Calculated properties

| Formula | System | Functional | Remark | d_min(Ti–Ti) [Å] | Largest bond length d(Ti–Ti) [Å] | Bond length between surface Ti and adsorbate Mo [Å] | Bond length between surface Ti and adsorbate Cl [Å] |
|---|---|---|---|---|---|---|---|
| clean Ti(0001) | surface Ti atom (bonded to 11 Ti, and to Mo and Cl of the adsorbate; 0.3 Å below the adsorbate-free surface's top heavy atom) beside the adsorbed product of the step MoCl5 → MoCl4* + Cl*, at a coverage of 0.84/nm² | r2SCAN+rVV10 | the product may have lower forms | 2.64 | 3.80 | 2.39 | 2.63 |